First-principles data

1. Si$_{2}$N$_{2}$O (space group No. 36), $\mathrm{Sn_{Si}}$, net spin 0 μB at charge 0 and 1 μB at charge -1: HISS (remark: one charge is never the lowest (negative U); such values missed their lab check) ΔE$_{rel}$ at q = 0, initial geometry q = -1 1.97 eV, ΔE$_{rel}$ at q = -1, initial geometry q = 0 1.75 eV
2. gallium and scandium co-doped monoclinic ZrO$_{2}$ (P21/c) on 3.12% and 3.12% of cation sites respectively, with 1.56% of O sites vacant for charge compensation, stress-free, one quasi-random Zr30GaScO63 cell: PBEsol (remark: not checked against measurements) min(a$_{pc}$, b$_{pc}$, c$_{pc}$) 5.131 Å, intermediate pseudocubic lattice parameter 5.195 Å, largest of the three pseudocubic cell lengths 5.286 Å